Q: What does r²SCAN give for vanadium on the Ge site in orthorhombic ordered Ge0.5Sn0.5O2 [Cmmm] (1 in 4) (remark: doubtful)?
A: The highest spin moment of any atom is 0.802 μ_B.

Task: estimate the DFT-LDA result for a neutral Ni vacancy in NiBrI [R3m] (24-atom cell) (remark: doubtful: the moment doesn't fit the electron count, so bands are partly filled on this k-mesh).
Answer: total magnetic moment per cell 3.333 μ_B and highest spin moment of any atom 1.168 μ_B